Simulation summary

monoclinic Na₃AgSn₂O₆ (space group C2/m) was studied in HSE06, where its volume equals 12.5 Å³ per atom.
Within r2SCAN+rVV10, monoclinic Ba₂CaAs₂ (space group P2₁/c) is found to have a volume of 35.2 Å³ per atom.
Within r²SCAN, hexagonal Nd₅Si₃N (space group P6₃/mcm) is found to have a volume of 24.5 Å³ per atom.
rhombohedral CuMg₈Al₁₅O₃₂ (space group R3̄m) was studied in PBE0, where its volume equals 9.4 Å³ per atom.